Formula, Symmetry, Case, Method, Remark, Result
YSc3In2N6, P3m1, "S substituting for N (site 1 of 6), 1 in 24", N12, doubtful: it includes the strain energy of another functional's geometry, substitution energy 0.4 eV
BaAgAlH₆, "F4̄3m, cubic", "Cd dopant on an Al site (Cd_Al), 1 out of 4", LDA, doubtful: it includes the strain energy of another functional's geometry, substitution energy 1.1 eV
SrBi₂O₄, "C2/m, monoclinic", "K dopant on a Sr site (K_Sr), 1 out of 4", HSE06+D3(BJ), -, substitution energy 5.1 eV
Ca₆Mg₂N, "Fm3̄m, cubic", "(111) face, film 5.9 angstroms in thickness", r2SCAN, -, surface energy 0.6 J/m²
SrSc₂In₃, "P4/mmm, tetragonal", "neutral Sc antisite on the Sr site (Sc_Sr), 24-atom cell, chemical potentials of the pure elements", PET-MAD-S 1.6 (machine-learned potential), -, formation energy 0.5 eV
VSb₃Se₈, "R3̄m, rhombohedral", "two-dimensional structure, N = 2 layers", r2SCAN, -, work function 5.6 eV
Y₁₀Sn₃As₃, "P6̄2m, hexagonal", "neutral H interstitial defect (Hᵢ), 32-atom cell, chemical potentials of the pure elements", OFR2, doubtful: it includes the strain energy of another functional's geometry, formation energy -0.7 eV
RuCoCu, "P3̄m1, trigonal", "(101̄0) face, film 6.7 angstroms in thickness", r2SCAN, -, density of states within about 0.2 eV of the Fermi level 0.858 states/eV per atom; spin polarisation near the Fermi level -27.50 %; largest spin moment on one atom 2.017 μB
ScVO₃, "R3c, rhombohedral", -, HSE06, -, largest spin moment on one atom 1.855 μB
SrCa₂Zn₃, "P4/mmm, tetragonal", "(110) face, film 7.8 angstroms in thickness", r2SCAN, -, density of states within about 0.2 eV of the Fermi level 0.818 states/eV per atom
Mg₂LaY₂, "Cmcm, orthorhombic", "(001) face, film 5.5 angstroms in thickness", HSE06, -, calculated band gap 0.0 eV
Ni₂InSn₂, "Pmmn, orthorhombic", -, r2SCAN, -, lattice constant a 4.401 Å; lattice constant b 4.460 Å; lattice constant c 9.185 Å; density 8.651 g/cm³; mean distance to the nearest neighbour 2.668 Å; shortest distance between two atoms 2.645 Å
TmAu2, I4/mmm, "(001) surface, 4.5 Å film", PBEsol+SOC, -, "density of states within about 0.2 eV of the Fermi level 3.136 states/eV per atom; largest spin moment on one atom 1.154 μB; largest orbital moment on one atom, in size 2.169 μB"
vanadium oxydifluoride, "Pnn2, orthorhombic", -, r2SCAN, -, lattice constant a 5.380 Å; lattice constant b 7.379 Å; lattice constant c 5.179 Å
ordered Cd₀.₅Hg₀.₅Te, "Pnma, orthorhombic", "(100) face, film 11.6 angstroms in thickness", LDA, -, ionization energy 5.2 eV
Na2MgAlF7, Imma, "S substituting for F (next to 1 Al), 1 in 28", HSE06, -, substitution energy 6.0 eV
TaNb3Ni2Si4, Cm, -, PBEsol, -, longitudinal speed of sound in a polycrystal 6.977 km/s; transverse speed of sound in a polycrystal 4.059 km/s; elastic Debye temperature 557.2 K
Co₃Cu₄, "R3m, rhombohedral", -, r2SCAN, -, density of states within about 0.4 eV of the Fermi level 0.536 states/eV per atom; spin polarisation near the Fermi level -49.74 %; largest spin moment on one atom 1.848 μB
Ir₇In, "Fm3̄m, cubic", -, LAK, -, density of states within about 0.4 eV of the Fermi level 0.727 states/eV per atom
Ru₂Co, "P3̄m1, trigonal", "(0001) face, film 18.9 angstroms in thickness", HSE06, doubtful, work function 5.3 eV
strontium zinc oxide, "Pna2₁, orthorhombic", "(010) face, film 10.8 angstroms in thickness", optPBE-vdW, -, ionization energy 4.3 eV
Hg₂Zn₂Se₃Te, "P4̄m2, tetragonal", -, HSE06, -, calculated widest gap near the Fermi level 0.558 eV; calculated gap between filled and empty levels 0.558 eV
Y2Ni4CuAs3, P-4m2, "neutral Ni-on-As antisite (5-fold site), 30-atom cell", HSE06, "doubtful: the average over energy may be far from the value at the Fermi level itself, and can even change the other way", density of states within about 0.4 eV of the Fermi level 0.377 states/eV per atom
Cd₄ZnSTe₄, "R3m, rhombohedral", "Se dopant on a Te site (Se_Te) (site 1 of 4), 1 out of 16", r2SCAN, -, lattice constant a 4.460 Å; lattice constant c 54.82 Å; mean distance from the doped site to its 4 nearest neighbours 2.664 Å; change in volume per atom -1.016 %
CaAu₂GaAl, -, "(100) slab, approx. thickness 8 Å, Zn instead of the outermost Al", HSE06, -, calculated band gap 0.0 eV
CdZn5SeTe5, P3m1, "neutral Se-on-Te antisite (site 3 of 5), 36-atom cell, from the pure elements", LDA, doubtful: it includes the strain energy of another functional's geometry, formation energy -0.2 eV
YLuSc2O6, R3, "neutral Y vacancy, 40-atom cell", PBEsol, -, calculated widest gap near the Fermi level 4.287 eV; calculated gap between filled and empty levels 0.000 eV
Hf₂Nb₃TiC₆, "C2/m, monoclinic", "(100) face, film 9.5 angstroms in thickness", r²SCAN+SOC, doubtful, density of states within about 0.2 eV of the Fermi level 0.429 states/eV per atom
Cu₂ZnGeTe₄, "I4̄, tetragonal", "Mn dopant on a Ge site (Mn_Ge), 1 out of 4", PBEsol, "doubtful: the moment doesn't fit the electron count, so bands are partly filled on this k-mesh", calculated gap between filled and empty levels 0.000 eV
TaMoSe₄, "Cm, monoclinic", -, PBEsol, -, density of states within about 0.4 eV of the Fermi level 0.328 states/eV per atom
Pd₃Ag₂Sb, "P2/m, monoclinic", -, HISS, -, density of states within about 0.4 eV of the Fermi level 0.294 states/eV per atom
Sc₄Os₇Ge₆, "Im3̄m, cubic", "neutral vacant Os site (Va_Os) (6-fold site), simulation box of 34 atoms", revTPSS, -, density of states within about 0.4 eV of the Fermi level 0.674 states/eV per atom